## TiGeO₄ in Cmmm
QSGW results
computed bandgap: 3.97 eV

## ScTl2InCl6 in R3, -1.5% uniaxial strain along [1-100]
HSE results
computed bandgap: 3.64 eV

## ScHfO2 in P63/mmc, on the lattice of ScHfN2
HSE results
computed bandgap: 0.00 eV

## AgPt₅Si in P4/mmm
r2SCAN+SOC results
computed bandgap: 0.00 eV

## CdSn₄STe₄ in R3m
GGA-PBEsol results
computed bandgap: 0.00 eV

## Nb2SnS2Se4 in P3m1
HISS results
computed bandgap: 0.00 eV

## Ge₃C in P3m1, -2.4% biaxial strain in the (10-10) plane, other dimensions held
GFN1-xTB (tight binding) results
computed bandgap: 0.00 eV

## Sn₂CdSe₂Te in P3m1, +1.5% biaxial strain in the (0001) plane
HISS+SOC results
computed bandgap: 0.42 eV